LiAlF4 (110) surface [P-43m], 5.9 Å thick layer / vdW-DF-cx / surface energy: 0.50 J/m2
AlGaMgO4 [R3m], Hf substituting for Al, 1 in 4 / PET-OMat-S (machine-learned potential) / substitution energy: -1.86 eV
KO3Br, slab cut parallel to the (11-20) plane, t ≈ 12 Å, outermost O atoms replaced with Se / DFT (r2SCAN) / theoretical smallest direct gap: 2.687 eV
Cu2Al5 [P-1], (010) surface, 11.3 Å film / DFT (LDA) / mean distance to the nearest neighbour: 2.544 Å / distance between the film's outermost nuclei: 10.55 Å / shortest distance between two atoms: 2.516 Å